{"formula": "MoNi2Si3", "sg": "R3m", "case": "point defect W(Mo), 1 in 4", "xc": "DFT-HSE06", "remark": "doubtful: it includes the strain energy of another functional's geometry", "substitution energy E_sub [eV]": 0.4}
{"formula": "stannite Cu2ZnSiTe4", "sg": "I-42m", "case": "Pt substituting for Zn, 1 in 4", "xc": "PET-OMat-S (machine-learned potential)", "substitution energy E_sub [eV]": 0.9}
{"formula": "SrNbNO2", "sg": "P4mm", "case": "point defect La(Sr), 1 in 8", "xc": "r²SCAN+SOC", "substitution energy E_sub [eV]": -0.7}
{"formula": "Hf2S", "sg": "P63/mmc", "case": "point defect I(S), 1 in 8", "xc": "DFT (LDA)", "remark": "doubtful: it includes the strain energy of another functional's geometry", "substitution energy E_sub [eV]": 3.5}